DFT results

We ran r²SCAN+rVV10 on the band of the Mo-Cl stretch of Cl bonded to Mo (mixed with the skeletal bend at Mo bonded to Cl and three O; one mode per cell) at the reacting site after the step O-H* + MoO2Cl2 → O-MoO2Cl* + HCl on Si0.5Ge0.5(100), with OH on each dimer's Si and H on its Ge, on alternate sides of the row (1.2 nm² cell) (remark: one random arrangement of the alloy; the product may have lower forms) and found that its harmonic frequency is 455 cm⁻¹ and its harmonic frequency ω of the deuterated analog (D for H) is 455 cm⁻¹.
We ran PBEsol on the band of the Si-H stretch of SiH bonded to three Ge (one mode per cell) at the reacting site before the step H* + H* → H2(g) (at neighbouring atoms of two dimers in one row (Si-H and Si-H)) on otherwise clean Si0.25Ge0.75(001)-2×1 (2.5 nm² cell) and found that its harmonic frequency is 2070 cm⁻¹.
We ran r²SCAN on a near-interface Ga vacancy, Al2O3 on As-terminated (001) In0.5Ga0.5As (2.4 Å deep in In0.5Ga0.5As, measured from interface 1 (upper As-terminated (001) face of In0.5Ga0.5As against Al2O3), 4 As neighbours) (remark: one site in one model; one charge is only metastable; includes a wider rearrangement of the stack; not converged with the cell's size; the same calculation in HSE06 missed its lab check) and found that its (-1/-3) charge transition level above the VBM of In0.5Ga0.5As is 0.52 eV.
When a C atom (in C2H5Zn; bonded to 2 H, C and Zn) of the adsorbed product of the step ZnEt2 → ZnEt* + Et* on bare (111)-oriented silver surface (adsorption density 0.87 nm⁻²) is calculated with r²SCAN ΔSCF on r²SCAN+rVV10 geometries (remark: not checked against measurements; the product may have lower forms), the core-level C 1s binding-energy shift (relative to C bonded to 2 H, C and Zn in gaseous ZnEt2, after adding the adsorbate-free surface's work function) is -1.78 eV, the initial-state part of the C 1s shift (relative to C bonded to 2 H, C and Zn in gaseous ZnEt2, after adding the adsorbate-free surface's work function) is 0.47 eV and the final-state (screening) part of the C 1s shift (relative to C bonded to 2 H, C and Zn in gaseous ZnEt2, after adding the adsorbate-free surface's work function) is -2.25 eV.
We ran HSE06 ΔSCF on r²SCAN+rVV10 geometries on a surface Ti atom (bonded to 5 O, and to C of the adsorbate; 0.7 Å below the adsorbate-free surface's top heavy atom) beside intact adsorbed AlMe3 on bare anatase TiO2(101) (coverage 0.86 per nm²) (remark: its lab check passed, but had no case like this; less sure, as electrons probably drifted into a level that the hole pulls down; less sure for a transition metal in a compound) and found that its Ti 2p3/2 CLS relative to the substrate component is -0.17 eV.
When an O atom (bonded to 2 In and 1 Ga; to 2 In and 2 Ga without the defect; 3.26 Å from the defect) at an O vacancy (charge 0; the missing O was bonded to 2 In and 2 Zn; nearest metals In at 1.6 Å, In at 1.8 Å, Zn at 2.3 Å, Zn at 2.5 Å and Zn at 3.2 Å) in amorphous multicomponent oxide with In, Ga and Zn cations in a mole ratio of 3:1:1 is calculated with r²SCAN (remark: such values missed their lab check; a learned potential made the glass; includes a lasting rearrangement of the glass), the ¹⁷O quadrupole coupling constant (C_Q) is 2.99 MHz and the EFG asymmetry parameter η is 0.83.
We ran PBEsol ΔSCF on r²SCAN+rVV10 geometries on a surface Hf atom (bonded to 4 F and O, and to 2 N of the adsorbate; 0.3 Å above the adsorbate-free surface's top heavy atom) beside intact adsorbed Sn(NMe2)4 on HfO2(-111) (monoclinic, fluorinated, F coverage 18.3 nm⁻²) (adsorption density 0.76 nm⁻²) (remark: its lab check passed, but had no case like this; the surface is metastable, as it has a lower form; its calibration, in a metal, may not carry over; a bond of the surface opens; less sure, as electrons probably drifted into a level that the hole pulls down; less sure for a transition metal in a compound) and found that its Hf 4f7/2 binding energy (referenced to the vacuum level of the adsorbate-free surface, calibrated to one measured line) is 24.10 eV.
When an In atom (neighbours O at 2.02, 2.10, 2.10 and 2.55 Å; H at 1.84 Å; nearest metal Ga at 2.99 Å; 1.84 Å from the defect) at an O vacancy holding one H (charge 0; as H on metal; the missing O was bonded to 2 In and 2 Ga; nearest metals Ga at 1.8 Å, In at 2.0 Å, In at 2.3 Å, Ga at 2.5 Å and Ga at 3.7 Å) in a-In-Ga-O (cation ratio In:Ga = 1:2) is calculated with r²SCAN (remark: not checked against measurements; a learned potential made the glass; it may ionize in a larger cell; this method's Ga and In couplings were 30 to 70% too small in two measured radicals; the isotropic part lacks core polarization; this form is never the stable one in HSE06), the A_iso(¹¹⁵In) is 276 MHz, the smallest-magnitude eigenvalue of the In-115 hyperfine matrix is 254 MHz, the ¹¹⁵In hyperfine coupling tensor principal component (intermediate in magnitude) is 257 MHz and the strongest principal hyperfine coupling to the indium-115 nucleus is 317 MHz.
We ran r²SCAN with HSE06 band edges on interstitial Au in BN (space group F-43m) (with the pure elements as reservoirs) (remark: a lower state may be missing; not converged with the cell's size; the guest may have taken a host atom's site; not checked against measurements) and found that its E_form (EF at midgap) is 20.79 eV and its preferred defect charge q with the electron chemical potential at mid-gap is 1 e.
When a C atom (in C9H17N2Zr; bonded to H, 2 C and Zr; one of 5 alike) of the adsorbed product of the step O-H* + ZrCp(NMe2)3 → O-Zr(C5H5)(NMe2)2* + HNMe2 on a-Ta2O5 (4.7 OH/nm²) (adsorption density 0.79 nm⁻²) is calculated with HSE06 ΔSCF on r²SCAN+rVV10 geometries (remark: not checked against measurements; one small patch, and a learned potential made the glass; the surface is metastable, as it has a lower form; the product may have lower forms), the core-level C 1s binding-energy shift relative to C bonded to H, 2 C and Zr in gaseous ZrCp(NMe2)3 is -0.24 eV.
We ran HSE06 on F on C's site next to vanadium (V, which isn't a vacancy) on Si's site in 4H-SiC (space group P63mc) (in its lowest form at each charge) (remark: not checked against measurements) and found that its lowest principal value of the force dipole tensor at defect charge q = -1, Fermi level at the top of the valence band (positive when it dilates the crystal) is -0.8 eV, its elastic dipole tensor, middle principal component, q = -1, EF at VBM, positive if the defect expands the lattice is 6.1 eV and its largest elastic dipole eigenvalue at charge -1, Fermi energy at the valence-band maximum (positive if the lattice expands) is 37.0 eV.
When β-Ga2O3 (C2/m) with Pb on 4.17% of the Ga sites (1.6×10²¹ cm⁻³) (periodic array of neutral dopants, site beside 6 O, at the undoped r2SCAN lattice, site symmetry m) is calculated with r²SCAN (remark: not checked against measurements; another form is close in energy, and other methods may prefer it), the direction-averaged linear strain of the lattice at zero stress is 0.801 %, the lattice strain along a if the cell were freed is 0.808 %, the εb, dopant-induced strain along b with the cell relaxed is 1.056 %, the strain normal to the plane of a and b with the cell unconstrained is 0.538 %, the fractional lattice constant change divided by dopant number density is 5.05 Å³ and the computed shift in band-gap energy when only the dopants' lattice strain is included is -0.190 eV.